{"formula": "hafnium (Hf)", "sg": "Fmm2", "xc": "r²SCAN", "⟨q_Bader⟩(Hf) [e]": 0.00}
{"formula": "Mg3RhGa", "sg": "Pmmn", "xc": "r²SCAN", "⟨q_Bader⟩(Mg) [e]": 1.50, "⟨q_Bader⟩(Rh) [e]": -2.79, "⟨q_Bader⟩(Ga) [e]": -1.71}
{"formula": "TlRhBr6", "sg": "C2/m", "xc": "r²SCAN+rVV10", "⟨q_Bader⟩(Tl) [e]": 1.09, "⟨q_Bader⟩(Rh) [e]": 0.73, "⟨q_Bader⟩(Br) [e]": -0.30}
{"formula": "Ag2PdCl2F2", "sg": "Cmce", "xc": "r²SCAN", "⟨q_Bader⟩(Ag) [e]": 0.69, "⟨q_Bader⟩(Pd) [e]": 0.88, "⟨q_Bader⟩(Cl) [e]": -0.47, "⟨q_Bader⟩(F) [e]": -0.66}
{"formula": "YSnO2N", "sg": "P63cm", "xc": "r²SCAN", "⟨q_Bader⟩(Y) [e]": 2.23, "⟨q_Bader⟩(Sn) [e]": 2.26, "⟨q_Bader⟩(O) [e]": -1.42, "⟨q_Bader⟩(N) [e]": -1.65}
{"formula": "TaAsO4", "sg": "P-1", "xc": "r²SCAN", "⟨q_Bader⟩(Ta) [e]": 3.04, "⟨q_Bader⟩(As) [e]": 1.86, "⟨q_Bader⟩(O) [e]": -1.22}
{"formula": "SrAg2In", "sg": "P6_3/mmc", "xc": "r²SCAN", "⟨q_Bader⟩(Sr) [e]": 1.41, "⟨q_Bader⟩(Ag) [e]": -0.66, "⟨q_Bader⟩(In) [e]": -0.09}
{"formula": "BaAgTeSe3", "sg": "P2_1/m", "xc": "r²SCAN+rVV10", "⟨q_Bader⟩(Ag) [e]": 0.25, "⟨q_Bader⟩(Ba) [e]": 1.45, "⟨q_Bader⟩(Te) [e]": 0.61, "⟨q_Bader⟩(Se) [e]": -0.77}
{"formula": "LiMnUSe4", "sg": "Imma", "xc": "r²SCAN+rVV10", "⟨q_Bader⟩(Li) [e]": 0.89, "⟨q_Bader⟩(Mn) [e]": 1.19, "⟨q_Bader⟩(U) [e]": 1.99, "⟨q_Bader⟩(Se) [e]": -1.02}
{"formula": "MnCoAs", "sg": "P-62m", "xc": "r²SCAN", "⟨q_Bader⟩(Mn) [e]": 0.87, "⟨q_Bader⟩(Co) [e]": -0.05, "⟨q_Bader⟩(As) [e]": -0.82}
{"formula": "Na2MgScF7", "sg": "Imma", "xc": "r²SCAN", "⟨q_Bader⟩(Na) [e]": 0.92, "⟨q_Bader⟩(Mg) [e]": 1.79, "⟨q_Bader⟩(Sc) [e]": 2.25, "⟨q_Bader⟩(F) [e]": -0.84}
{"formula": "FeTiF6", "sg": "Immm", "xc": "r²SCAN+U", "⟨q_Bader⟩(Fe) [e]": 1.69, "⟨q_Bader⟩(Ti) [e]": 2.60, "⟨q_Bader⟩(F) [e]": -0.72}